Calculated properties

Task: estimate the HSE result for interstitial H (charge 0; as H on metal; nearest metals Zn at 1.7 Å, Zn at 1.9 Å, Zn at 2.7 Å, In at 3.0 Å and Zn at 3.1 Å) in amorphous mixed oxide of indium, gallium and zinc in the atomic proportions 3:1:2 (remark: not checked against measurements; a learned potential made the glass; the structure isn't a minimum in HSE06).
Answer: energy relative to the mean of the two neighbouring charge states (positive if this form is never stable, counting only the hydride at -1) 2.19 eV

Task: estimate the HSE result for an O vacancy (charge +1; the missing O was bonded to 1 Ga and 2 Zn; nearest metals Ga at 1.8 Å, Zn at 2.1 Å, Zn at 2.1 Å, Zn at 3.2 Å and Zn at 3.5 Å) in a-InGaZnO4 (cooling rate 3 K/ps) (remark: not checked against measurements; a learned potential made the glass).
Answer: energy relative to the mean of the two neighbouring charge states (positive if this form is never stable) 1.49 eV